{"compound": "As2 La2 Rh1", "space_group": "No. 194", "method": "HSEsol", "DOS near E_F (about ±0.4 eV) [states/eV per atom]": 0.451}
{"compound": "Cr3 N4 Nb4 W1", "space_group": "No. 99", "system": "neutral Cr vacancy (site 3 of 3), 48-site supercell, all Δμ = 0 relative to the elemental phases", "method": "HSE06", "remark": "doubtful: it includes the strain energy of another functional's geometry", "defect formation enthalpy ΔH_f [eV]": 2.32}
{"compound": "beta-calcium tetraborate", "system": "Sb atom occupying a Ca lattice site, 1/4 substitution", "method": "r2SCAN+D3(BJ)-ATM", "total magnetization of the cell [μB]": 1, "largest on-site spin moment [μB]": 0.269}
{"compound": "Ge2 Ni5 Ru2 Si2", "space_group": "No. 156", "system": "Co atom occupying a Ni lattice site (next to 1 Ge, 3 Ni, 6 Ru and 4 Si), 1/15 substitution", "method": "PBEsol", "DOS near E_F (about ±0.4 eV) [states/eV per atom]": 0.636}